Simulation summary

1. aluminum nitride, substitutional Co on the Al site (CoAl), charge +1, spin 5/2, about C3v symmetry, nucleus: Al with 4 N at 1.88 to 1.94 Å, 3.1 Å from the atom with the most spin, mean of 3 alike: HSE (remark: the isotropic part lacks core polarization) principal ²⁷Al hyperfine value (smallest in size) 0.08 MHz, principal ²⁷Al hyperfine value (middle in size) 0.48 MHz, principal ²⁷Al hyperfine value (largest in size) 2.92 MHz